Computed values

triclinic C₁₄H₁₄N₄O₆ (space group P1̄, no. 2) by MS0 -> calculated band gap 2.50 eV